monoclinic Ca3Ge2P4 in No. 14, Se substitutional on P, Wyckoff position 4e at (0.0, 0.56, 0.75) by hybrid DFT (HSE06) => charge-state transition level (+1/0) referenced to the VBM 1.34 eV, donor ionization energy (+1/0) 0.04 eV
monoclinic PdTiSe4 in No. 10 by r2SCAN+rVV10 => exfoliation energy 22.2 meV Å⁻², E_exf per atom 82 meV/atom, monolayer DOS at EF 0.24 per eV per atom, monolayer band overlap 0.26 eV, Φ_monolayer 5.43 eV
monoclinic InTeI in No. 14, (100) surface, I-terminated, with Te beneath by r2SCAN+rVV10 => work of cleavage 13.8 meV Å⁻², direction-averaged surface stress (tensile positive) 0.0 N/m
wurtzite AlN in P63mc, Sc on Al's site next to Zr on Al's site by hybrid DFT (HSE06) => total magnetization for charge state q = +1 0 μB, total magnetization for charge state q = 0 1 μB, total magnetization for charge state q = -1 2 μB